With DD-r²SCAN, we obtain for a molybdenum substitutional on tin in rutile tin dioxide in P4₂/mnm (total magnetic moment 1 μB for q = +1 and 2 μB for q = 0) a transition level above valence band (+1/0) of 3.01 eV and a transition level below conduction band (+1/0) of 0.98 eV.
Calculations on Zr adatom on free-standing monolayer 2H-MoSe₂ with r²SCAN+rVV10 (remark: such values missed their lab check) yield a transition level above valence band (+2/+1) of 0.05 eV, a transition level below conduction band (+2/+1) of 1.52 eV and a transition level relative to the vacuum level (+2/+1) of -5.53 eV.
Calculations on vanadium (V, which isn't a vacancy) on Al's site in wurtzite AlN in P63mc (net spin 0 μB at charge +2 and 1 μB at charge +1) with DD-r²SCAN yield a transition level above valence band (+2/+1) of 1.64 eV and a transition level below conduction band (+2/+1) of 5.01 eV.
With r2SCAN meta-GGA, we obtain for interstitial O in amorphous InGaZnO4 of low density (5.24 g/cm³) (at a site where it rests at charge 0 as a peroxide ion, with O bonded to Ga at 1.89 Å, Zn at 2.11 Å, and O bonded to Ga at 1.93 Å, Zn at 2.18 Å) (remark: a learned potential made the glass; not checked against measurements, and a related check on crystals missed; one site in one model; includes a lasting rearrangement of the glass) a transition level above valence band (0/-2) of 0.34 eV.
With r2SCAN meta-GGA, we obtain for a pair made of fluorine at an interstitial site and a vacancy on the gallium sublattice in wurtzite gallium nitride in P6₃mc (total magnetic moment 1 μB for q = +1 and 2 μB for q = 0) (remark: the spin is unsure; may be a broken-symmetry spin state; the same atoms are lower as another defect; this method missed its lab check) a transition level above valence band (+1/0) of 0.49 eV and a transition level below conduction band (+1/0) of 1.87 eV.
Calculations on a pair made of hydrogen at an interstitial site and a vacancy on the germanium sublattice in zinc blende SiGe (chemically ordered alloy, total spin moment of 1 μ_B in the 0 charge state and 0 μ_B in the -1 charge state) with HSE06 hybrid DFT (remark: the same atoms are lower as another defect; the spin is unsure) yield a transition level above valence band (0/-1) of 0.45 eV and a transition level below conduction band (0/-1) of 0.64 eV.
With r2SCAN meta-GGA, we obtain for a pair made of a titanium substitutional on silicon and a silicon-on-carbon antisite in 4H-silicon carbide in P6₃mc (energetically preferred configuration in each charge state) (remark: not checked against measurements) a transition level above valence band (0/-1) of 2.55 eV, a pressure coefficient of the transition level's height above the valence band (0/-1) of 7 meV/GPa and a pressure coefficient of the transition level's depth below the conduction band (0/-1) of -5 meV/GPa.
Calculations on an iridium substitutional on aluminum in monoclinic Al₇ScN₈ in Cm (alloy with ordered site occupancy, 2a crystallographic site with 4 adjacent nitrogen atoms, 1.91 Å away on average) with DD-RSH-CAM (remark: spin-orbit coupling matters here, and is left out; less sure for a partly filled d or f shell) yield a transition level above valence band (+2/+1) of 1.94 eV, a transition level below conduction band (+2/+1) of 4.06 eV, a transition level above valence band (+1/0) of 2.88 eV, a transition level below conduction band (+1/0) of 3.12 eV, a transition level above valence band (0/-1) of 3.46 eV and a transition level below conduction band (0/-1) of 2.54 eV.
With r²SCAN+rVV10, we obtain for a vacancy of Mo beside O on Te's site in free-standing monolayer 2H-MoTe2 (remark: such values missed their lab check) a transition level above valence band (-1/-2) of 1.36 eV, a transition level below conduction band (-1/-2) of -0.19 eV and a transition level relative to the vacuum level (-1/-2) of -3.72 eV.
Calculations on substitutional defect (NH₃)_Se in an unsupported 2H-WSe₂ monolayer with rev-vdW-DF2 (remark: the same atoms are lower as another defect; such values missed their lab check) yield a transition level above valence band (+1/0) of 0.19 eV, a transition level below conduction band (+1/0) of 1.41 eV, a transition level relative to the vacuum level (+1/0) of -5.12 eV, a transition level above valence band (0/-1) of 1.66 eV, a transition level below conduction band (0/-1) of -0.06 eV and a transition level relative to the vacuum level (0/-1) of -3.65 eV.
With r²SCAN+rVV10, we obtain for Co_Mo + H adatom pair in a suspended 2H-MoS₂ monolayer (remark: such values missed their lab check) a transition level above valence band (0/-1) of 1.34 eV, a transition level below conduction band (0/-1) of 0.43 eV, a transition level relative to the vacuum level (0/-1) of -4.82 eV, a transition level above valence band (-1/-2) of 2.27 eV, a transition level below conduction band (-1/-2) of -0.50 eV and a transition level relative to the vacuum level (-1/-2) of -3.89 eV.
Calculations on Zr on Ga's site in zinc-blende GaP in F-43m (in its lowest form at each charge) with DD-r²SCAN (remark: not checked against measurements) yield a transition level above valence band (0/-1) of 1.94 eV, a pressure coefficient of the transition level's height above the valence band (0/-1) of -3 meV/GPa and a pressure coefficient of the transition level's depth below the conduction band (0/-1) of -15 meV/GPa.
With DD-r²SCAN, we obtain for Fe on Ti's site in rutile TiO2 in P42/mnm (net spin 4 μB at charge 0 and 5 μB at charge -1) (remark: depends on the cell's size) a transition level above valence band (0/-1) of 0.71 eV and a transition level below conduction band (0/-1) of 2.76 eV.
With PBEsol on r²SCAN geometries, we obtain for an extra Ni atom in amorphous Si2N2O (mean over cells' lowest sites) (remark: not checked against measurements; a learned potential made the glass; the guest binds to a flaw of the glass in some cells; inside a band) a transition level above valence band (+2/+1) of -0.24 eV.
With DD-RSH-CAM, we obtain for a hafnium substitutional on magnesium in magnesium aluminate spinel (remark: spin-orbit coupling matters here, and is left out; less sure for a partly filled d or f shell; the host's gap may be too wide) a transition level above valence band (-1/-2) of 8.74 eV and a transition level below conduction band (-1/-2) of 0.50 eV.
With DD-r²SCAN, we obtain for a pair made of interstitial oxygen and a hafnium substitutional on yttrium in cubic yttrium oxide in Ia3̄ (energetically preferred configuration in each charge state) (remark: not checked against measurements) a transition level above valence band (+1/-1) of 2.47 eV, a pressure coefficient of the transition level's height above the valence band (+1/-1) of 1 meV/GPa and a pressure coefficient of the transition level's depth below the conduction band (+1/-1) of 29 meV/GPa.